First-principles data

NbWS2Se2 (P3m1, No. 156), neutral W self-interstitial (W_i), 48-atom cell; rVV10; density of states within about 0.4 eV of the Fermi level 0.478 states/eV per atom
ST12 germanium, substitutional Nb impurity (Nb_Ge) (site 2 of 2), 1 in 24; OFR2; calculated gap between filled and empty levels 0.000 eV